{"formula": "the reaction Ti(cyclo[CCHCHCHCHCH])(C6H6)* → Ti(C6H6)* + cyclo[CCHCHCHCHCH]* on Al-terminated Al3Ti(110)", "xc": "optB88-vdW//rev-vdW-DF2", "remark": "this method puts whole depositions too far uphill", "reaction energy for separately adsorbed reactants and products [eV]": -0.33}
{"formula": "surface reaction Zn(C2H5)(ads) + H(ads) → Zn(ads) + C2H6(ads) on Mo(110)", "xc": "rev-vdW-DF2", "remark": "this method puts whole depositions too far uphill", "reaction energy for separately adsorbed reactants and products [eV]": -0.03}
{"formula": "amorphous SiCN:H dielectric whose H atomic fraction is 39% (represented by Si36N22C28H54)", "case": "reaction Si-N + CH3OH → Si-OCH3 + H-N of one molecule with one Si-N bond, one typical site, r(Si–N) = 1.72 Å, CN of attacked Si = 2 N + 2 C, CN of leaving N = 3 Si, θ(Si–N–Si) = 113°, 121° from the reacting bond", "xc": "PBE0-D3(BJ) on r²SCAN+rVV10 geometries", "remark": "the same calculation in r2SCAN+rVV10 missed its lab check on reaction energies; the glass is a bond-switching model; the attacked bond doesn't fully break", "Δ_rE relative to the infinitely separated molecule and glass, negative if exoergic [eV]": 1.30}
{"formula": "reaction Ru(Me-amd)2(CO)2* → Ru(Me-amd)(CO)2* + Me-amd* on Ru(10-15)", "case": "Me-amd: N,N'-dimethylacetamidinate", "xc": "optB88-vdW//rev-vdW-DF2", "remark": "this method puts whole depositions too far uphill", "reaction energy for separately adsorbed reactants and products [eV]": -1.56}